Computed values

r2SCAN predicts that an O atom (bonded to 1 In, 1 Ga and 2 Zn; 2.41 Å from the defect) at interstitial H (charge -1; as H on metal; nearest metals In at 1.9 Å, Zn at 1.9 Å, In at 2.3 Å, Ga at 3.1 Å and In at 3.3 Å) in amorphous InGaZnO4 of low density (4.75 g/cm³) (remark: such values missed their lab check; a learned potential made the glass; usually not the lowest form at this charge; includes a lasting rearrangement of the glass) has a quadrupole coupling C_Q of ¹⁷O of -2.54 MHz and a field-gradient asymmetry η of 0.79.